Simulation summary

r²SCAN+rVV10 predicts that RbBiCdTe3 in P21/m has a heat of formation of -0.65 eV atom⁻¹.
r²SCAN+U+rVV10 gives MnScInBr6 in P312 a heat of formation of -1.42 eV atom⁻¹.